First-principles data

| crystal | symmetry | functional | result | expt. |
|---|---|---|---|---|
| monoclinic SnNb(PO<sub>4</sub>)<sub>2</sub> | C2/m | hybrid DFT (HSE06) | maximum absolute local magnetic moment on Nb (atomic-sphere integration) 0.47 μ_B | - |
| monoclinic C<sub>2</sub>H<sub>8</sub>AuBrN<sub>4</sub>S<sub>2</sub> | C2/c | r2SCAN+rVV10 | closest N–H contact distance 1.01 Å; closest C–N contact distance 1.33 Å; closest C–S contact distance 1.72 Å; closest Au–S contact distance 2.30 Å; closest H–Br contact distance 2.41 Å | - |
| tetragonal PrMn<sub>2</sub>Ge<sub>2</sub> | I4/mmm | DFT (r2SCAN) | ρλ figure of merit along the worst transport axis 42.0 ×10⁻¹⁶ Ω m² | - |
| CrNbO4 | C2/m | r2SCAN+U | modulus of the niobium nuclear quadrupole coupling e²Qq/h 11.3 MHz; highest nuclear quadrupole resonance frequency of niobium 1.72 MHz | - |
| monoclinic BaSbSe<sub>3</sub> | P2<sub>1</sub>/c | r2SCAN+rVV10 | ω<sub>p</sub> 1.43 eV; square root of the mean-square Fermi velocity 5.35 ×10⁵ m/s; ρλ 147 ×10⁻¹⁶ Ω m²; lowest plasma frequency ω<sub>p</sub> 0.24 eV; maximum plasma energy ħω_p 2.41 eV; resistivity–mean free path product along the best axis 53.6 ×10⁻¹⁶ Ω m² | - |
| orthorhombic stannous oxide | Pbcm | hybrid DFT (HSE06) | computed VBM–CBM gap 2.31 eV | SnO (P4/nmm): band gap 0.7 eV (indirect, optical absorption) |
| monoclinic LaH(CN<sub>2</sub>) | P2<sub>1</sub>/m | DFT (r2SCAN) | atomic volume 13.1 Å3/atom | - |
| hexagonal ruthenium monoboride | P6<sub>3</sub>/mmc | DFT (r2SCAN) | EFG V<sub>zz</sub> (Ru) -5.81 ×10²¹ V/m²; η<sub>Q</sub>(Ru) 0.00; modulus of the ruthenium nuclear quadrupole coupling e²Qq/h 64.6 MHz; highest nuclear quadrupole resonance frequency of ruthenium 19.4 MHz; EFG V<sub>zz</sub> (B) -0.54 ×10²¹ V/m²; η<sub>Q</sub>(B) 0.00 | - |